1. Ca$_{2}$Co$_{3}$PdGe$_{2}$P$_{2}$ (space group C2): PBEsol+DMFT long-time d-shell moment in the paramagnet (maximum over sites) 0.431 μ_B, largest instantaneous d-shell moment m$_{inst}$ 1.425 μ_B, mass enhancement factor 1.579